First-principles data

| crystal | symmetry | functional | density of states within about 0.4 eV of the Fermi level [states/eV per atom] | shear modulus (Hill average) [GPa] | Young's modulus (Hill average) [GPa] | Poisson's ratio (Hill average) | longitudinal speed of sound in a polycrystal [km/s] | transverse speed of sound in a polycrystal [km/s] |
|---|---|---|---|---|---|---|---|---|
| Zr2O | Pnnm | PBEsol | 0.504 | 101.0 | 252.8 | 0.251 | 6.536 | 3.768 |